Crystal & System & Method & Remark & log₁₀ of the upper-bound high-pressure-limit rate coefficient in s⁻¹ at 200 °C & log₁₀ of the upper-bound high-pressure-limit rate coefficient in s⁻¹ at 300 °C & log₁₀ of the upper-bound high-pressure-limit rate coefficient in s⁻¹ at 400 °C \\
\hline
gas-phase reaction Hf(nPr)4 → Hf(nPr)3 + nPr & - & a collision-limit estimate on ωB97M-V//PBE0-D3(BJ) & not checked against measurements & -15.6 & -9.3 & -4.9 \\
gas-phase reaction W(NEtMe)5 → W(NEtMe)4 + NEtMe & - & a collision-limit estimate on PBE0-D3(BJ) & not checked against measurements & 1.9 & 5.2 & 7.4 \\
gas-phase reaction La(tBu)Cl2 → LaCl2 + tBu & - & a collision-limit estimate on r2SCAN-D4//PBE0-D3(BJ) & not checked against measurements & -5.8 & -1.5 & 1.6 \\
gas-phase reaction [La(NH2)3]2 → 2 La(NH2)3 & - & a collision-limit estimate on ωB97M(2)//PBE0-D3(BJ) & not checked against measurements & -8.0 & -3.2 & 0.1 \\
gas-phase reaction Hf(nPr)(OMe)3 → Hf(OMe)3 + nPr & - & a collision-limit estimate on CCSD(T)//PBE0-D3(BJ) & not checked against measurements & -11.9 & -6.0 & -1.9 \\
gas-phase reaction Cu(iPr-fmd) → Cu + iPr-fmd & iPr-fmd: N,N'-diisopropylformamidinato & a collision-limit estimate on ωB97M-V//PBE0-D3(BJ) & not checked against measurements & -12.4 & -7.2 & -3.5 \\
gas-phase reaction BMe2(NMe2) → BMe(NMe2) + Me & - & a collision-limit estimate on CCSD(T)//PBE0-D3(BJ) & not checked against measurements & -27.8 & -19.7 & -14.0 \\
gas-phase reaction GeMe3(OH) → GeMe2(OH) + Me & - & a collision-limit estimate on r2SCAN-D4//PBE0-D3(BJ) & not checked against measurements & -15.3 & -9.4 & -5.3 \\
gas-phase reaction WCl(NH2)5 → WCl(NH2)4 + NH2 & - & a collision-limit estimate on CCSD(T)//PBE0-D3(BJ) & not checked against measurements & -2.7 & 1.2 & 3.9 \\
gas-phase reaction InF3(NMe3) → InF3 + NMe3 & - & a collision-limit estimate on PBE0-D3(BJ) & not checked against measurements & 0.8 & 3.9 & 6.0 \\
gas-phase reaction SiH3(tBu) → SiH3 + tBu & - & a collision-limit estimate on PBE0-D3(BJ) & not checked against measurements & -14.3 & -8.4 & -4.3 \\
gas-phase reaction B(SiH3)Cl2 → BCl2 + SiH3 & - & a collision-limit estimate on r2SCAN-D4//PBE0-D3(BJ) & not checked against measurements & -18.6 & -12.3 & -7.9 \\
gas-phase reaction [Mg(NEtMe)2]2 → 2 Mg(NEtMe)2 & - & a collision-limit estimate on ωB97M(2)//PBE0-D3(BJ) & not checked against measurements & -7.4 & -2.6 & 0.8 \\
gas-phase reaction AlMe2(OMe) → AlMe(OMe) + Me & - & a collision-limit estimate on CCSD(T)//PBE0-D3(BJ) & not checked against measurements & -20.1 & -13.5 & -8.8 \\
gas-phase reaction GaH3(NHMe2) → GaH3 + HNMe2 & - & a collision-limit estimate on ωB97M-V//PBE0-D3(BJ) & not checked against measurements & 6.1 & 8.0 & 9.3 \\
the gas-phase reaction HfCl4 → HfCl3 + Cl & - & a collision-limit estimate on PBE0-D3(BJ) & not checked against measurements & -37.8 & -28.2 & -21.5 \\
gas-phase reaction GaMe2(OSiMe3) → GaMe2 + OSiMe3 & - & a collision-limit estimate on ωB97M(2)//PBE0-D3(BJ) & not checked against measurements & -34.2 & -24.9 & -18.4 \\
gas-phase reaction Cr(CO)5(PEt3) → Cr(CO)5 + PEt3 & - & a collision-limit estimate on PBE0-D3(BJ) & not checked against measurements & -4.4 & -0.1 & 2.9 \\
gas-phase reaction MoF2Cl3 → MoF2Cl2 + Cl & - & a collision-limit estimate on ωB97M-V//PBE0-D3(BJ) & not checked against measurements & -5.9 & -1.8 & 1.0 \\
gas-phase reaction ScI → Sc + I & - & a collision-limit estimate on ωB97M-V//PBE0-D3(BJ) & not checked against measurements; spin-contaminated; a ground state's spin is unsure & -15.5 & -10.2 & -6.4 \\
gas-phase reaction GaCl2(NSi2H6) → GaCl2 + NSi2H6 & NSi2H6: disilylamido & a collision-limit estimate on r2SCAN-D4//PBE0-D3(BJ) & not checked against measurements & -19.3 & -12.5 & -7.8 \\
gas-phase reaction B(OEt)3 → B(OEt)2 + OEt & - & a collision-limit estimate on CCSD(T)//PBE0-D3(BJ) & not checked against measurements & -41.3 & -30.3 & -22.6 \\
gas-phase reaction MoCl4(OiPr) → MoCl4 + OiPr & - & a collision-limit estimate on ωB97M(2)//PBE0-D3(BJ) & not checked against measurements & -9.4 & -4.5 & -1.0 \\
gas-phase reaction SnCl2(py) → SnCl2 + pyridine & py: pyridine & a collision-limit estimate on ωB97M-V//PBE0-D3(BJ) & not checked against measurements & 7.4 & 9.3 & 10.6 \\